{"compound": "stannite Cu2MnSnS4", "space_group": "I-42m", "system": "+1.5% biaxial strain in the (110) plane", "method": "PET-OMat-S (machine-learned potential)", "remark": "without LO-TO splitting", "ω_max(Γ) [cm-1]": 310}
{"compound": "RuCuBi2O6", "space_group": "R3", "system": "external pressure of 6 GPa", "method": "PBEsol", "remark": "not the ground state; without LO-TO splitting", "ω_max(Γ) [cm-1]": 611}
{"compound": "Ti2PtIrCu2Al2", "space_group": "P-4m2", "method": "SevenNet-0 (machine-learned potential)", "remark": "doubtful: it relaxed to a cell whose proportions differ from the given one's by over 8%; without LO-TO splitting", "ω_max(Γ) [cm-1]": 265}
{"compound": "LiZrPdAl", "space_group": "F-43m", "method": "PET-MAD-S 1.6+D3(BJ) (machine-learned potential)", "remark": "without LO-TO splitting", "ω_max(Γ) [cm-1]": 401}